First-principles data

Sb2O3 [Ama2, orthorhombic] / r²SCAN+rVV10 / calculated density 5.33 g/cm³ / energy relative to the most stable decomposition products 34 meV/atom / cohesive energy (E_coh) 4.24 eV atom⁻¹ [measured: Sb2O3 (phase not stated): density 5.76 g/cm³, cohesive energy 4.0547 eV per atom (0 K)]